Simulation summary

Calculations on a Zn atom (bonded to 4 O; 3.19 Å from the defect) at interstitial H (charge -1; as a hydroxyl; nearest metals Ga at 2.3 Å, In at 2.7 Å, Zn at 2.7 Å, In at 2.9 Å and In at 3.0 Å) in amorphous InGaZnO_x (In/Ga/Zn molar ratio 2/1/3) with HSE06 on r²SCAN geometries (remark: such values missed their lab check; a learned potential made the glass; the structure isn't a minimum in HSE06; it may ionize in a larger cell; metals trap two of the electrons, and in HSE06 such forms are almost never as stable as charge +1) yield a QCC C_Q for Zn-67 of 23.3 MHz.

Calculations on a Zn atom (bonded to 4 O at 1.89 to 2.05 Å) in amorphous GaZnO_x (Ga/Zn = 1/2) (defect-free, quenched sample 7) with r²SCAN (remark: such values missed their lab check; a learned potential made the glass) yield a QCC C_Q for Zn-67 of 20.7 MHz and an EFG asymmetry parameter η of 0.46.

With r²SCAN, we obtain for a Zn atom (bonded to 4 O at 1.89 to 2.07 Å) in amorphous InZnO_x (In/Zn = 1/2) (defect-free, quenched sample 6) (remark: such values missed their lab check; a learned potential made the glass) a QCC C_Q for Zn-67 of 27.4 MHz and an EFG asymmetry parameter η of 0.69.

Calculations on a Zn atom (bonded to 5 O at 2.03 to 2.12 Å) in amorphous InGaZnO_x (In/Ga/Zn molar ratio 5/1/3) (defect-free, quenched sample 5) with HSE06 on r²SCAN geometries (remark: such values missed their lab check; a learned potential made the glass) yield a QCC C_Q for Zn-67 of 16.4 MHz.